transition state for diffusion of H into the stepped Ir(211) surface, the most weakly bound atom of an adsorbed layer of 9.6 H atoms/nm² (7 per cell), with the others left on the surface, between its most stable site on the surface and that up to 2.15 Å deep; rev-vdW-DF2; height of the hydrogen atom over the uppermost atoms of the pristine surface: -1.43 angstrom; H–Ir nearest-neighbour distance: 1.71 angstrom; distance between H and its nearest H neighbour in the adsorbed layer: 2.66 angstrom; Bader charge on H: -0.10 e
dissociation of adsorbed NH2 into adsorbed NH and H on Rh(111); rev-vdW-DF2 (remark: this method missed its lab check); activation energy (E_a) relative to the adsorbed reactant state: 0.91 eV
near-interfacial V_O defect with one F atom added, a-SiO2 on a-InGaZnO4, model #2, 3.4 Å into the amorphous InGaZnO4 from interface 2; HISS (remark: one site in one model; shallow levels aren't counted); only stable charge state within the gap of amorphous InGaZnO4: 1 e
Pca2₁ Hf0.5Zr0.5O2 with 6.25% Ca on cation sites, compensated by vacancies on 3.12% of O sites, stress-free, one quasi-random Hf15Zr15Ca2O62 cell; DFT (PBEsol) (remark: not checked against measurements); bulk modulus (Voigt–Reuss–Hill average): 203 GPa; Hill average of the shear modulus, μ_H: 94 GPa
RhSi in Pnma, free-standing 0.64 nm thick (001) film, 8 atomic layers, both faces Si-terminated and cut 0.93 Å above the next Rh layer, 300 K, current along [010]; PBEsol on rescaled r2SCAN geometries (remark: not checked against measurements); ballistic electrical conductance per unit transverse length: 4.35 G₀/nm; area-normalized ballistic conductance: 0.530 ×10¹⁵ S/m²; area-normalized ballistic conductance relative to bulk: 1.39; σ/σ_bulk in the constant relaxation time approximation with τ = τ_bulk: 1.47
gaseous GeCl2(NMe2)2, name: dichlorobis(dimethylamino)germane; binary-encounter-Bethe (BEB) theory on Hartree-Fock orbitals with an ωB97M-V threshold (remark: not checked against measurements); Maxwellian electron-impact ionization rate coefficient at T_e = 2 eV: 4.7e-16 m³/s; Maxwellian electron-impact ionization rate coefficient at T_e = 3 eV: 3.9e-15 m³/s; Maxwellian electron-impact ionization rate coefficient at T_e = 5 eV: 2.7e-14 m³/s; Maxwellian electron-impact ionization rate coefficient at T_e = 10 eV: 1.5e-13 m³/s
Td-tantalum iridium telluride, r2SCAN structure, axes a < b < c; r2SCAN + Boltzmann transport with a constant mean free path (remark: this method missed its lab check; without dispersion, so weakly bound layers or chains may lie too far apart; its Fermi surface is small, so slight doping could change this greatly; the bands' parts of the mean Hall coefficient nearly cancel, so unequal scattering could change even its sign; so anisotropic that a polycrystal's value can lie far from the mean); apparent Hall density at T = 295 K based on the magnitude of the average R_H: 0.0418 ×10²² cm⁻³; Hall mobility per nm of mean free path at 295 K: 6.80 cm²/(V s)
clean Si(100)-p(2×2) surface with asymmetric dimers, C atom (bonded to O and 2 C, and to Si of the surface) of intact adsorbed acetone, coverage 0.85 per nm²; PBEsol ΔSCF on r2SCAN+rVV10 geometries; BE(C 1s) relative to E_vac of the surface prior to adsorption (single-line experimental calibration): 290.55 eV
a-InGaZnO4 functionalized with OH at 6.9 groups/nm², surface Ga atom (bonded to 3 O, and to Br of the adsorbate; 1.1 Å below the adsorbate-free surface's top heavy atom) beside reacted HBr (split into Br (on Ga) and H (on O)), coverage 0.86 per nm²; r2SCAN on r2SCAN+rVV10 geometries (remark: one small patch, and a learned potential made the glass; the surface is metastable, as it has a lower form; other products may be lower); Bader charge on Ga in the ground state: 1.78 e; Bader charge of Ga with the core hole (hole charge included): 2.12 e
perovskite AgNbO3, stress-free, space group P21/c, pseudocubic axes a ≤ b ≤ c; PBEsol on r2SCAN+rVV10 geometries (remark: this method missed its lab check); clamped-ion permittivity ε_∞,a: 7.37; high-frequency relative permittivity ε_∞ in the b direction: 7.37; clamped-ion dielectric constant in the c direction: 7.02
gaseous RuI(CO)2⁺, singlet, cation of: dicarbonyliodoruthenium; ωB97X-D3(BJ); ZPVE: 0.492 eV; lowest vibrational frequency in the harmonic approximation: 71 cm⁻¹; highest harmonic frequency: 2263 cm⁻¹
TaSi2 in P6222, Mn on Si's site; optB86b-vdW on r2SCAN geometries (remark: not checked against measurements); solution energy of Mn relative to bulk Mn and bulk Si: 1.13 eV